First-principles data

* Li8PbO6 (octalithium plumbate) in R-3, rhombohedral, Al incorporated on the Pb sublattice: r2SCAN with HSE06 band edges (remark: further charges may be stable) transition level above valence band (0/-1) 1.64 eV, transition level below conduction band (0/-1) 2.44 eV
* kesterite Ag2ZnSnTe4, Zn-on-Sn antisite: r2SCAN+rVV10 with HSE06 band edges (remark: further charges may be stable) transition level above valence band (0/-1) 0.03 eV, transition level below conduction band (0/-1) 0.85 eV, transition level above valence band (-1/-2) 0.29 eV, transition level below conduction band (-1/-2) 0.59 eV
* calcium yttrium zirconium oxide CaY2ZrO6 in R3, rhombohedral, Al incorporated on the Zr sublattice: r2SCAN with HSE06 band edges (remark: further charges may be stable) transition level above valence band (0/-1) 1.58 eV, transition level below conduction band (0/-1) 4.65 eV
* CuTiPSe5 in P-1, Nb on Ti's site, site 2i at 0.23 0.5 0.5: HSE06 transition level above valence band (+1/0) 0.03 eV, transition level below conduction band (+1/0) 0.90 eV
* bismuth palladium zirconium oxide Bi2PdZrO6 in C2, monoclinic, Mn incorporated on the Zr sublattice: HSE06 transition level above valence band (0/-1) 1.13 eV, transition level below conduction band (0/-1) 1.49 eV, transition level above valence band (-1/-3) 1.87 eV, transition level below conduction band (-1/-3) 0.75 eV
* ordered Mg0.5Zn0.5Te in P-4m2, tetragonal, Co incorporated on the Mg sublattice: r2SCAN+rVV10 with HSE06 band edges (remark: further charges may be stable) transition level above valence band (0/-1) 1.84 eV, transition level below conduction band (0/-1) 0.70 eV
* K6Si2O7 in P21/c, monoclinic, Ba incorporated on the K sublattice, 4e Wyckoff site, (x, y, z) = (0.29, 0.53, 0.05): r2SCAN with HSE06 band edges transition level above valence band (+1/0) 5.11 eV, transition level below conduction band (+1/0) 0.14 eV
* Mg6CdZnO8 in P4/mmm, Li on Zn's site: HSE06 transition level above valence band (0/-1) 0.04 eV, transition level below conduction band (0/-1) 2.92 eV